{"compound": "Ba5SnS6", "space_group": "C2/m", "method": "HSE06 hybrid DFT", "shortest interatomic distance [Å]": 3.066}